Computed values

DFT (PBEsol) predicts that Sr2HfSnO6 (space group P4/mmm) (started as P4/mmm) has a formation energy of -2.90 eV per atom.

PET-OMat-S (machine-learned potential) predicts that CSi3 (space group Cmcm, no. 63) has an atomic volume of 15.0 A^3/atom.

optB86b-vdW predicts that ReGe2 (space group C2/m, no. 12) has an atomic volume of 16.4 A^3/atom.

DFT (r2SCAN) gives HfNb3N4 (space group R-3m) (remark: doubtful: it includes the strain energy of another functional's geometry) a formation energy of -1.37 eV per atom.